DFT results

Calculations on the (001) surface of CuP2 (P21/c) (10.3 Å film) with PBE yield a work function Φ of 5.30 eV. With r²SCAN, we obtain for a (0 0 1)-oriented surface of CoPt (P2/m) (6.5 Å thin film) a work function Φ of 5.28 eV. When the (110) surface of Pt (Fm-3m) is measured, the work function is 5.5 eV (single crystal, (110) face). With PBE, we obtain for the (110) surface of Pt (Fm-3m) (6.9 Å film) a work function Φ of 5.10 eV. Calculations on a (1 1 0)-oriented surface of Mo6C5 (C2/m) (8.8 Å thin film) with r2SCAN+SOC yield a work function Φ of 4.02 eV. With PBE, we obtain for a (1 0 0)-oriented surface of PtNiGe2 (Pmn21) (3.6 Å thin film) a work function Φ of 4.92 eV. With r²SCAN, we obtain for a (0 1 0)-oriented surface of Mg3ZnIn2 (P-62m) (14.9 Å thin film) a work function Φ of 3.65 eV. Calculations on the (010) surface of ZrTiSi2 (Pmn21) (6.8 Å film) with PBEsol yield a work function Φ of 2.74 eV. When Sn (I41/amd) is measured, the work function is 4.38 eV (clean surface in vacuum). With PBE, we obtain for a (1 0 1)-oriented surface of white tin (elemental tin) (14.2 Å thin film) a work function Φ of 3.94 eV. With PBEsol, we obtain for the (11-20) surface of InAlNSb (P3m1) (5.8 Å film) a work function Φ of 4.75 eV. With PBE, we obtain for a sheet of TiSnSe4 (P2/m) (1 layer) a work function Φ of 5.58 eV. With r²SCAN, we obtain for the (100) surface of TiGeSi (Fdd2) (4.9 Å film) a work function Φ of 4.73 eV. With PBE, we obtain for a (11-20)-oriented surface of AlV (P-6m2) (4.1 Å thin film) a work function Φ of 4.05 eV.